{"compound": "an α-In2Se3-type monolayer of Ga2S3 at the transition state of uniform polarization reversal", "system": "the polar form is taken with its fourfold metal below and sixfold above, doped by two symmetric gates, carriers at 300 K, atoms held fixed", "method": "DFT-LDA", "remark": "not checked against measurements", "electronic free energy relative to its polar form with 10×10¹³ holes per cm² [meV per 5-atom cell]": 152.79, "electronic free energy relative to its polar form with 3×10¹³ holes per cm² [meV per 5-atom cell]": 133.48, "electronic free energy relative to its polar form with 1×10¹³ holes per cm² [meV per 5-atom cell]": 129.72, "electronic free energy relative to its polar form with no carriers [meV per 5-atom cell]": 128.21, "electronic free energy relative to its polar form with 1×10¹³ electrons per cm² [meV per 5-atom cell]": 122.41, "electronic free energy relative to its polar form with 3×10¹³ electrons per cm² [meV per 5-atom cell]": 111.22}